Calculated properties

r2SCAN ΔSCF on r2SCAN+rVV10 geometries gives a surface Zn atom (bonded to 3 O, and to F of the adsorbate; 1.2 Å below the adsorbate-free surface's top heavy atom) beside reacted MoF6 (turned into F6MoO (with O from the slab, on In and Zn)) on amorphous InGaZnO4 with 6.9 OH groups/nm² (coverage 0.86 × 10¹⁴ cm⁻²) (remark: its lab check passed, but had no case like this; one small patch, and a learned potential made the glass; the surface is metastable, as it has a lower form; other products may be lower) a core-level Zn 2p3/2 binding-energy shift (relative to the substrate's own line) of 1.13 eV, an initial-state part of the Zn 2p3/2 shift (relative to the substrate's own line) of 0.77 eV and a final-state (screening) part of the Zn 2p3/2 shift (relative to the substrate's own line) of 0.36 eV.